monoclinic CaMg3Mo4O16 [No. 5] was studied in DFT-r2SCAN, where its mean Mg–neighbor distance (6 nearest neighbors) equals 2.125 Å and its mean Ca–neighbor distance (6 nearest neighbors) equals 2.276 Å.
MgZnPb4Sn2Se4S4 [Pm] was studied in DFT-PBEsol, where its mean Mg–neighbor distance (6 nearest neighbors) equals 2.734 Å and its mean Zn–neighbor distance (6 nearest neighbors) equals 2.727 Å.
Within DFT-r2SCAN, monoclinic Ca3MgMo4O16 [No. 5] is found to have a mean Mg–neighbor distance (6 nearest neighbors) of 2.194 Å and a mean Ca–neighbor distance (6 nearest neighbors) of 2.351 Å.